First-principles data

ScPS$_4$ [P$\bar{1}$, triclinic] by r2SCAN+rVV10 -> bulk elastic modulus 24 GPa